According to DFT (PBEsol), rhombohedral Cl6CsI [R-3m] (remark: doubtful) has an electron effective mass m* of 0.71 m₀.

At the SCAN+rVV10 level, trigonal Ag3LiLu4Te8 [P-3m1] shows an electron effective mass m* of 0.45 m₀.

At the rVV10 level, a sheet of Ga2S3 [Cmc21] (2 layers) shows an electron effective mass m* of 0.24 m₀.

At the rev-vdW-DF2 level, Sn3SiS6 [R3] (remark: doubtful) shows an electron effective mass m* of 0.76 m₀.

At the r2SCAN meta-GGA level, Ga2Se3S2 [Cm] (remark: doubtful) shows an electron effective mass m* of 0.31 m₀.

According to vdW-DF3-opt1, orthorhombic I3K2Rb [Immm] has an electron effective mass m* of 0.31 m₀.

At the DFT-LDA level, monoclinic Al5As4Ga3P4 [Cm] shows an electron effective mass m* of 0.22 m₀.

According to r2SCAN meta-GGA, orthorhombic ordered Cs0.2Rb0.8I [Immm] has an electron effective mass m* of 0.35 m₀.